{"formula": "gas-phase ligand exchange TiHCpCl2 + BH3 → TiH2CpCl + BH2Cl", "xc": "r2SCAN-D4//ωB97X-D3(BJ)", "remark": "not checked against measurements", "enthalpy change of the reaction at 298 K [kJ/mol]": 99.0}
{"formula": "bare, unpassivated (100) TiN", "case": "N atom (in C6H18N3Zr; bonded to 2 C and Zr, and to Ti of the surface; one of 2 alike) of the adsorbed product of the step Zr(NMe2)4 → Zr(NMe2)3* + NMe2*, coverage 0.86 × 10¹⁴ cm⁻²", "xc": "RPBE ΔSCF on r2SCAN+rVV10 geometries", "remark": "not checked against measurements; the program warned about the relaxation's electronic state; the product may have lower forms; the hole is probably overscreened in this small cell", "N 1s XPS chemical shift vs. N bonded to 2 C and Zr in gas-phase Zr[N(CH3)2]4 (adsorbate-free surface work function added) [eV]": -1.10}
{"formula": "HfZrO4", "sg": "Pc", "case": "vacancy of O next to a vacancy of O, on the O site with 2 Hf + 2 Zr neighbours at a mean 2.19 Å and the O site with 2 Hf + 2 Zr neighbours at a mean 2.19 Å, net spin 1 μB at charge +1 and 0 μB at charge 0, in a metastable form at charge +1", "xc": "HISS + one-dimensional multiphonon theory with HSE06 coupling", "remark": "other routes probably dominate; such values missed their lab check badly, and real capture can be far faster", "σn(T = 300 K) for direct multiphonon capture of an electron at a defect of charge +1 [cm²]": 2e-17}
{"formula": "aqueous conversion of [In(CN)(H2O)5]²⁺ (octahedral, singlet, ligand bound by 1 C) to [In(CN)(H2O)6]²⁺ (pentagonal bipyramidal, singlet, ligand bound by 1 C)", "case": "balanced by liquid water; ligand, in any protonation state: cyanide", "xc": "PBE0-D3(BJ)/SMD//B3LYP-D4 with no outer waters", "remark": "not checked against measurements", "ΔG⦵ at 25 °C [kJ/mol]": 22.1}
{"formula": "amorphous InGaZnO_x (In/Ga/Zn molar ratio 1/3/2)", "case": "In atom (bonded to 5 O; 3.25 Å from the defect) at an O vacancy (charge +2; the missing O was bonded to 2 Ga and 1 Zn; nearest metals Ga at 2.0 Å, Zn at 2.2 Å, Ga at 2.2 Å, Ga at 2.9 Å and Ga at 2.9 Å)", "xc": "r2SCAN meta-GGA", "remark": "such values missed their lab check, which had only other elements; a learned potential made the glass", "C_Q(¹¹⁵In) [MHz]": -360, "quadrupole asymmetry parameter η": 0.37}
{"formula": "amorphous InGaZnO_x (In/Ga/Zn molar ratio 4/2/3)", "case": "O atom (bonded to 3 In and 1 Zn; 3.48 Å from the defect) at an O vacancy (charge 0; the missing O was bonded to 2 In and 2 Zn; nearest metals Zn at 1.8 Å, In at 1.9 Å, Zn at 2.1 Å, In at 2.4 Å and Ga at 3.4 Å)", "xc": "r2SCAN meta-GGA", "remark": "not checked against measurements; a learned potential made the glass; with the core hole its sign may differ", "initial-state O 1s binding energy relative to the average for oxygen in the defect-free film [eV]": -0.40, "initial-state oxygen 1s core-electron binding energy minus that of the same atom without the defect [eV]": -0.22}
{"formula": "cubic Fe", "sg": "Im-3m", "case": "brittle cleavage along a (100) sheet of Si solutes occupying Fe lattice sites, Γ_Si = 3.22 nm⁻² (1 per 4 primitive 2D cells), cell charge q = 0, cleaved between atomic planes spaced by 1.39 Å", "xc": "r2SCAN+rVV10 on rescaled PBEsol geometries", "remark": "not checked against measurements", "relaxed cleavage energy (sum over both faces) [J m-2]": 5.30}
{"formula": "surface-hydroxylated anatase TiO2(001) (4.7 OH_t/nm²)", "case": "surface Ti atom (bonded to 5 O, and to F of the adsorbate; 1.7 Å below the adsorbate-free surface's top heavy atom; Ti-O 1.89 to 2.03 Å, Ti-adsorbate F 2.07 Å) beside intact adsorbed MoF6, coverage 0.78 × 10¹⁴ cm⁻²", "xc": "HSE06 ΔSCF on r2SCAN+rVV10 geometries", "remark": "its lab check passed, but had no case like this; the real surface's full reconstruction is left out; its calibration, in a metal, may not carry over; at best metastable, as a reacted form is lower; less sure for a transition metal in a compound", "Ti 2p3/2 BE (vs. E_vac of the adsorbate-free surface, one-point calibration to experiment) [eV]": 464.17}